formula; space group; functional; shear modulus [GPa]; Young's modulus [GPa]
HfGe2; No. 70; r2SCAN; 88; 214
YSnGeSi6O; No. 166; r2SCAN; 56; 140